First-principles data

[RPBE] Ru at the Cu(111)/β-Si3N4(0001) coincidence interface, area per solute 0.50 nm², supercell with 9:1 surface cells, rotation angle 0°, in-plane strains in Si3N4 of -0.3% and -0.3% (remark: the same calculation in r2SCAN missed its lab check; an idealized interface, with no sites tried inside the Si3N4; the conductor would break within itself first; the fracture surfaces are metastable; includes a transfer of charge that parted faces wouldn't have): change in Griffith work of interfacial separation per solute atom (Rice-Wang, negative if embrittling), solute on the Si3N4 fracture surface = 1.18 eV
[RPBE//r2SCAN+rVV10] amorphous InGaZnO4 with 6.9 OH per nm², reaction O-H* + O-Zr(C5H5)(NMe2)2* → (O)2Zr(C5H5)(NMe2)* + HNMe2 (later ligand exchange; following O-H* + ZrCp(NMe2)3 → O-Zr(C5H5)(NMe2)2* + HNMe2; the grafted Zr is bonded to two O of the surface), 1.16 nm² cell (remark: r2SCAN+rVV10 missed its lab check on barriers; a higher saddle may lie on the way; may be largely strain; one patch of a glass that a learned potential made): reaction barrier = 1.32 eV, backward barrier from the adsorbed products = 0.56 eV, energetic span of the reaction path, desorption included (largest rise from any state to a later one) = 1.32 eV
[r²SCAN] interstitial H near the interface of HfO2/SiO2 on Si0.75Ge0.25(001) strained to Si, 0.6 Å into the amorphous SiO2 from interface 4, the lower (001) face of Si0.75Ge0.25 against SiO2, bonded to 2 Si at charge +1, bonded to 1 Si at charge -1 (remark: one site in one model; a lower state of another sort isn't counted; its depth differs with its charge; the same calculation in HSE06 missed its lab check): +1/0 CTL relative to the Si0.75Ge0.25 VBM = 0.41 eV
[transition-state theory on ωB97M-V//r2SCAN+rVV10] amorphous SiO2 with 4.1 OH per nm², reaction [C2H3O2]* + Hf(NO3)4 → NO3* + [C2H3O2]Hf(NO3)3 at a full inhibitor layer of acetic acid (bound by AcOH + OH* → C2H3O2* + H2O; 3.4 per nm²), 1.45 nm² cell, gas at 10 Pa (remark: not checked against measurements; an unconfirmed saddle; one patch of a glass that a learned potential made; the slab has a lower form; with estimated vibrations): log10[k(250 °C)/s⁻¹] for the adsorbed precursor state reacting = -4.8
[r2SCAN+rVV10] freestanding ZrO2 membrane with (111) faces and 5 cation layers, derived from the polar oIII polymorph (Pca2_1), polar axis ∥ c, 4 O_ads (peroxide)/46 Å² on each face (remark: not checked against measurements): layer-resolved ECoN, cation layer 1 from the positive (P+) polar surface = 7.5, layer-resolved ECoN, cation layer 2 from the positive (P+) polar surface = 6.4, layer-resolved ECoN, cation layer 3 from the positive (P+) polar surface = 6.5, layer-resolved ECoN, cation layer 4 from the positive (P+) polar surface = 6.3, layer-resolved ECoN, cation layer 5 from the positive (P+) polar surface = 7.3
[HSE06//r2SCAN+rVV10] (111)-oriented bixbyite Y2O3 hydroxylated to 3.1 bridging OH per nm² and then covered with 1.0 adsorbed HF per nm², 1.94 nm² supercell: E_VBM − E_vac for the upper half of the slab = -5.88 eV, lowest unoccupied eigenvalue of the upper half of the slab, aligned to the vacuum level = -1.06 eV
[r2SCAN+rVV10] vacuum-separated Hf0.5Zr0.5O2 (011) slab containing 8 cation layers and constructed from the monoclinic structure (space group P21/c), clean slab, biaxial strain ε = -1.5%, Hf planes alternating with Zr planes (remark: not checked against measurements; the k-mesh can miss a band edge): ionisation potential referenced to the higher of the two faces' vacuum levels = 7.10 eV, ionization potential (IP) at the face with the lower vacuum level = 6.97 eV, higher-vacuum-level-side electron affinity = 2.81 eV, electron affinity relative to the lower of the film's two vacuum levels = 2.69 eV, calculated VBM–CBM gap (counting any surface states) = 4.28 eV
[HSE06-D3(BJ)//r2SCAN+rVV10] hydroxylated monoclinic HfO2(-111), with 2.3 terminal OH and 2.3 bridging OH per nm², reaction O-H* + SiMe3(OEt) → O-SiMe3* + EtOH (first ligand exchange), 1.31 nm² cell (remark: not checked against measurements; other bonds change too): energy of reaction between isolated reactants and isolated products = -0.50 eV, ΔE_rxn from the separated reactants to the adsorbed products, prior to desorption = -1.35 eV, desorption energy of the gaseous product = 0.86 eV
[transition-state theory on HSE06-D3(BJ)//r2SCAN+rVV10] Si(100)-(2×1), with one Cl on each dimer atom, etch step Cl2(g) → Cl (held as an anion, near the surface but with no covalent bond to it) + Cl (on the site's own Si and its neighbour Si), with the surface's Si-Si (the named bond) parted (the first reaction of Cl2 near the Si-Si dimer bond of (*Ge)(*Si)(*SiCl)SiCl; Ge in place of one of the site's Si neighbours), 1.18 nm² cell (remark: r2SCAN+rVV10 missed its lab check on barriers; another bond may react more easily): log10 of the rate of passing over the activation barrier in s⁻¹ per available site, gas reactant at 1 Torr, 25 °C = -8.3, log10 of the rate of passing over the activation barrier in s⁻¹ per available site, gas reactant at 1 Torr, 250 °C = -3.7, log10 of the rate of passing over the activation barrier in s⁻¹ per available site, gas reactant at 1 Torr, 600 °C = -1.1, log10 of the surface reaction rate constant in s⁻¹ at 25 °C, from the adsorbed state = -1.7, log10 of the surface reaction rate constant in s⁻¹ at 250 °C, from the adsorbed state = 4.0
[HSE06 on r2SCAN+rVV10 geometries] wurtzite GaN with Gd replacing Ga at the 180° domain wall on (10-10), IDB* zigzag inversion boundary, net charge 0 on the defect, defect density on the wall 1 per 99 Å² (remark: not checked against measurements): E_bind (defect–wall, positive when attractive) = 0.116 eV, energy difference between the two domains (absolute value) = 0.000 eV
[ωB97X-D3(BJ)] gas-phase silylation TS for WF6 + Si2Cl6 → W(SiCl3)F5 + SiCl3F, singlet PES: r(W–F) for the bond being broken = 2.07 Å, Mayer bond order (MBO) of the W–F bond being broken = 0.46, length of the Si-Si bond being cleaved = 2.53 Å, breaking Si···Si Mayer bond order = 0.68, forming W–Si bond length = 3.47 Å, Mayer bond order of the incipient W···Si bond = 0.22
[LAK + Boltzmann transport with a constant mean free path] A15 Nb3Rh, structure optimized with r2SCAN (remark: not checked against measurements): transverse ordinary magnetoresistance Δρ/ρ0 (three-axis mean, B × mean free path = 100 T·nm) = 1.4 %, transverse ordinary magnetoresistance Δρ/ρ0 (three-axis mean, B × mean free path = 1000 T·nm) = 28 %, orbital magnetoresistance with field parallel to current (average of three axes, B times mean free path = 100 T nm) = 0.73 %, orbital magnetoresistance with field parallel to current (average of three axes, B times mean free path = 1000 T nm) = 5.7 %
[transition-state theory on r2SCAN+rVV10] β-Si3N4(0001) with 6.0 OH and 6.0 NH per nm², reaction BuSH → SBu* + H* (by S-H scission, opening one of the surface's Si-N bonds; BuSH = butanethiol), 1.50 nm² cell, gas at 10 Pa (remark: this method missed its lab check on sticking probabilities; a higher saddle may lie on the way; a lower path may exist; the product can fall back, so it assumes a further step that takes 1 s; the slab has a lower form; with estimated vibrations): lg(r_net / s⁻¹) per site, competing pathways excluded, T = 150 °C = -27.1, lg(r_net / s⁻¹) per site, competing pathways excluded, T = 250 °C = -24.8, lg(r_net / s⁻¹) per site, competing pathways excluded, T = 350 °C = -23.2, lg(r_net / s⁻¹) per site, competing pathways excluded, T = 450 °C = -22.0
[transition-state theory on ωB97M(2)//PBE0-D3(BJ)] gas-phase reaction SbH2(OEt) → SbH + EtOH (remark: not checked against measurements; the products need a change of spin): log10 of the first-order rate coefficient at the high-pressure limit, in s⁻¹, at 200 °C = -8.3, log10 of the first-order rate coefficient at the high-pressure limit, in s⁻¹, at 300 °C = -4.5, log10 of the first-order rate coefficient at the high-pressure limit, in s⁻¹, at 400 °C = -1.8
[PBE0-D3(BJ)] gaseous Ga(OtBu)3: Ga-O bond length (central atom to ligand) = 1.768 Å, q(Ga) of the central atom, IAO = 1.17 e, net atomic charge of the central gallium atom by Bader partitioning = 1.86 e
[r²SCAN] Ca-doped polar orthorhombic Hf0.5Zr0.5O2 (Pca2₁) with Ca on 6.25% of cation sites and charge-compensating vacancies on 3.12% of O sites, σ = 0, Hf15Zr15Ca2O62 SQS (one configuration), lowest path found for P reversal of 32 f.u., no constraint on the path (remark: not checked against measurements): activation barrier for ferroelectric switching = 31.9 meV per formula unit
[RPBE//rev-vdW-DF2] cyclo[C(CHCH2)CHCHCHCH]* → cyclo[C(CHCH)CHCHCHCH]* + H* on Ru(0001): intrinsic activation energy of the surface step, from the adsorbed reactant = 0.50 eV
[r2SCAN on r2SCAN+rVV10 geometries] clean TiN(100), intact adsorbed HfCp(NMe2)3, 0.86 nm⁻² coverage: work function after adsorption = 2.41 eV
[r2SCAN-D4//ωB97X-D3(BJ)] gas-phase dissociative electron attachment e⁻ + AlH2Me → AlHMe + H⁻ (remark: not checked against measurements): thermodynamic threshold energy at 0 K = 2.75 eV
[r2SCAN + T-matrix] wurtzite AlN (P63mc), Hf on Al's site, charge +1 (remark: not checked against measurements; the defect's scattering is probably a little low; a weak resonance can come from the cell's size): ν_res for phonon scattering = 3.1 THz
[B3LYP-D4/C-PCM with 12 explicit outer waters] [TeF4(H2O)] dissolved in water, square pyramidal, singlet: average first-shell Te–F distance = 2.004 Å, mean Te–O(aqua) distance = 2.174 Å, number of solute–outer water hydrogen bonds with the solute as donor = 2, number of H-bonds accepted from outer-shell waters = 3
[r²SCAN] amorphous InGaO_x (In/Ga = 1/1), In atom (neighbours O at 2.08, 2.18, 2.20, 2.31 and 2.34 Å; H at 1.81 Å; nearest metal Ga at 3.10 Å; 1.81 Å from the defect) at an O vacancy holding one H (charge +1; as H on metal; the missing O was bonded to 3 In; nearest metals In at 2.0 Å, In at 2.2 Å, In at 2.5 Å, Ga at 3.4 Å and In at 3.4 Å) (remark: not checked against measurements; a learned potential made the glass; without the cell's charged background, about 0.2 eV higher per unit of positive charge; with the core hole its sign may differ): In 1s XPS binding energy shift (initial-state approximation) referenced to the mean of all In sites in the defect-free film = 0.50 eV, In 1s BE shift (initial state only, same atom, defective minus pristine) = 0.39 eV
[r2SCAN+rVV10] wurtzite GaN with B on 20.8% of the cation sites, stress-free, one quasi-random Ga38B10N48 cell, single domain (remark: not checked against measurements): elastic constant C11 = 420 GPa, elastic constant C12 = 145 GPa, elastic constant C13 = 100 GPa, elastic constant C33 = 416 GPa, elastic constant C44 = 109 GPa
[r²SCAN] L10 TiGa (remark: not checked against measurements): open-sheet share of the Fermi surface area = 99 %